We ran r2SCAN on a neutral In vacancy (site 6 of 6) in In3PAs2 (space group P3m1) (48-atom cell, from the pure elements) (remark: doubtful) and found that its E_f is 3.7 eV.

We ran r²SCAN+rVV10 on a neutral Al vacancy (site 4 of 6) in NiAgCu2Al6 (space group Cm) (30-atom cell, from the pure elements) and found that its E_f is 1.0 eV.

When neutral V_{Nb} in NbFeB₄ (space group P6/mmm) (24-atom simulation cell, with respect to the elemental phases) is calculated with r²SCAN+rVV10, the E_f is 3.5 eV.

We ran r²SCAN+D3(BJ) on neutral Gaᵢ in In₃GaAs₃Sb (space group P1) (32-atom simulation cell, with respect to the elemental phases) (remark: doubtful: it includes the strain energy of another functional's geometry) and found that its E_f is 2.0 eV.

We ran rVV10 on neutral V_{S} (site 2 of 4) in TiMoS₂Se₂ (space group Pm) (24-atom simulation cell, with respect to the elemental phases) and found that its E_f is 3.5 eV.

When neutral Si_{Sn} in SnGeSi (space group P3̄m1) (24-atom simulation cell, with respect to the elemental phases) is calculated with HSE06 (remark: doubtful: it includes the strain energy of another functional's geometry), the E_f is -0.2 eV.

We ran HSE06 on neutral V_{Sn} (10-fold site) in Y₃NiSn₅ (space group P31m) (27-atom simulation cell, with respect to the elemental phases) (remark: doubtful: it includes the strain energy of another functional's geometry) and found that its E_f is 0.6 eV.

When neutral V_{Sn} (7-fold site) in Co₃Sn₇ (space group Im3̄m) (Co-rich limit, 40-atom supercell) is calculated with PBEsol (remark: doubtful), the E_f is -0.1 eV.